First-principles data

Q: What does r2SCAN+rVV10 shifted to the HSE06 gap give for BiNa5Se4 [Immm]?
A: The refractive index at long wavelengths is 2.47, the electronic permittivity is 6.12, the refractive index at 589 nm is 2.97, the birefringence at long wavelengths is 0.093, the birefringence at 589 nm is 0.347 and the onset of direct absorption at 1 per μm is 2.11 eV.

Q: What does r2SCAN shifted to the HSE06 gap give for Au2Ca5N4 [P4/ncc]?
A: The refractive index at long wavelengths is 2.58, the electronic permittivity is 6.68, the refractive index at 589 nm is 2.78, the birefringence at long wavelengths is 0.336, the birefringence at 589 nm is 0.718 and the onset of direct absorption at 1 per μm is 1.17 eV.

Task: estimate the r2SCAN+U+rVV10 shifted to the HSE06 gap result for NH4MnCl3 [P21/c].
Answer: refractive index at long wavelengths 1.71, electronic permittivity 2.93, refractive index at 589 nm 1.74, birefringence at long wavelengths 0.003, birefringence at 589 nm 0.003 and Abbe number 42

Task: estimate the r2SCAN+U+rVV10 shifted to the HSE06 gap result for WRbBr6 [C2/c].
Answer: refractive index at long wavelengths 2.42, electronic permittivity 5.83, refractive index at 589 nm 2.26, birefringence at long wavelengths 0.153, birefringence at 589 nm 0.339 and onset of direct absorption at 1 per μm 1.27 eV

Task: estimate the r2SCAN shifted to the HSE06 gap result for Pd2OF2 [I41/amd].
Answer: refractive index at long wavelengths 2.00, electronic permittivity 4.00, refractive index at 589 nm 2.15, birefringence at long wavelengths 0.245, birefringence at 589 nm 0.321 and Abbe number 7.1

Q: What does r2SCAN+U shifted to the HSE06 gap give for CrScCa2O6 [P21/c]?
A: The refractive index at long wavelengths is 2.52, the electronic permittivity is 6.34, the refractive index at 589 nm is 3.29, the birefringence at long wavelengths is 0.111, the birefringence at 589 nm is 0.387 and the onset of direct absorption at 1 per μm is 1.80 eV.

Task: estimate the r2SCAN shifted to the HSE06 gap result for Tl2Rb2PoO6 [C2/m].
Answer: refractive index at long wavelengths 2.11, electronic permittivity 4.46, refractive index at 589 nm 2.24, birefringence at long wavelengths 0.239, birefringence at 589 nm 0.312 and Abbe number 8.8

Q: What does r2SCAN+rVV10 shifted to the HSE06 gap give for Np2AgRb3S6 [C2/m]?
A: The refractive index at long wavelengths is 2.29, the electronic permittivity is 5.23, the refractive index at 589 nm is 2.75, the birefringence at long wavelengths is 0.228, the birefringence at 589 nm is 0.995 and the onset of direct absorption at 1 per μm is 2.11 eV.

Q: What does r2SCAN shifted to the HSE06 gap give for TaRhSr2O6 [Fm-3m]?
A: The refractive index at long wavelengths is 2.19, the electronic permittivity is 4.78, the refractive index at 589 nm is 2.25, the Abbe number is 27, the onset of direct absorption at 1 per μm is 3.87 eV and the computed onset above band gap is 0.56 eV.

Task: estimate the r2SCAN+rVV10 shifted to the HSE06 gap result for TiS3 [P21/m].
Answer: refractive index at long wavelengths 3.11, electronic permittivity 9.67, refractive index at 589 nm 3.15, birefringence at long wavelengths 0.439, birefringence at 589 nm 0.924 and onset of direct absorption at 1 per μm 1.63 eV

Q: What does r2SCAN+rVV10 shifted to the HSE06 gap give for C10H8N6 [P21/c]?
A: The refractive index at long wavelengths is 1.80, the electronic permittivity is 3.25, the refractive index at 589 nm is 1.86, the birefringence at long wavelengths is 0.125, the birefringence at 589 nm is 0.137 and the Abbe number is 19.

Task: estimate the r2SCAN+rVV10 shifted to the HSE06 gap result for C12H18S6 [R-3].
Answer: refractive index at long wavelengths 1.91, electronic permittivity 3.63, refractive index at 589 nm 1.96, birefringence at long wavelengths 0.085, birefringence at 589 nm 0.109 and Abbe number 22